At the PBE+rVV10L level, the (111) facet of diamond-cubic germanium (H-capped slab of thickness 19.7 Å) (remark: doubtful: it includes the strain energy of another functional's geometry) shows a surface energy γ relative to the bulk crystal and gas-phase H₂ of 0.409 J/m2. At the r²SCAN+rVV10 level, the (001) surface of SiGe (space group C2/c) (7.2 Å film, hydrogen-capped) (remark: doubtful: it includes the strain energy of another functional's geometry) shows a surface energy γ relative to the bulk crystal and gas-phase H₂ of 0.297 J/m2. At the vdW-DF-C09 level, the (0001) facet of hexagonal diamond tin (space group P6₃/mmc) (H-capped slab of thickness 11.3 Å) shows a surface energy γ relative to the bulk crystal and gas-phase H₂ of 0.416 J/m2. According to MACE-MPA-0 (machine-learned potential), the (110) surface of 3C-SiC (space group F-43m) (6.2 Å film, hydrogen-capped) has a surface energy γ relative to the bulk crystal and gas-phase H₂ of -0.402 J/m2. According to r²SCAN, the (0001) facet of 4H-carbon (H-capped slab of thickness 8.3 Å) has a surface energy γ relative to the bulk crystal and gas-phase H₂ of -1.009 J/m2. According to PBEsol, the (100) facet of SnSi₂Ge₃ (space group I4̄m2) (H-capped slab of thickness 8.1 Å) has a surface energy γ relative to the bulk crystal and gas-phase H₂ of 0.286 J/m2.